Q: What does r2SCAN give for CuNbF₆ (space group P312) (element: Li)?
A: The average binding energy of interstitial Li is 2.18 eV/atom, the V_avg for Li intercalation is 2.18 V, the volumetric swelling on lithium uptake is 0.1 %, the lithium atoms accommodated per host formula unit is 1 and the energy of the Li-filled structure relative to competing phases is 259 meV atom⁻¹.